Calculated properties

| Formula | Symmetry | Theory | Remark | Mean electronic relative permittivity | Long-wavelength refractive index (mean over directions) |
|---|---|---|---|---|---|
| Ag2Au2SnPbO4 | C2 | r2SCAN meta-GGA | doubtful | 7.767 | 2.787 |